Calculated properties

With r²SCAN+rVV10, we obtain for C12H6N2O9Re2 (P-1) an electrons per atom (filled shells, Re 5d) of 6.0, a band centre from the valence band top (filled shells, Re 5d) of -2.63 eV, an electrons per atom (filled shells, C 2p) of 2.3, a band centre from the valence band top (filled shells, C 2p) of -5.75 eV, an electrons per atom (filled shells, O 2p) of 4.4 and a band centre from the valence band top (filled shells, O 2p) of -6.31 eV.